Simulation summary

r2SCAN meta-GGA run on tetragonal Sn4Co4ScGe2 (space group #121) finished: number of 5p electrons per tin atom in filled states = 2.7, EF-referenced center of mass of the occupied Sn 5p partial DOS = -4.03 eV, number of 4s electrons per germanium atom in filled states = 1.5, EF-referenced center of mass of the occupied Ge 4s partial DOS = -9.32 eV, number of 4p electrons per germanium atom in filled states = 2.9, EF-referenced center of mass of the occupied Ge 4p partial DOS = -4.11 eV